We ran MACE-MPA-0 (machine-learned potential) on orthorhombic EuPtAl2Ga [Fmm2, orthorhombic] and found that its enthalpy of mixing ΔH_mix from the I4mm end members EuPtGa3 and EuPtAl3 is -53.77 meV atom⁻¹.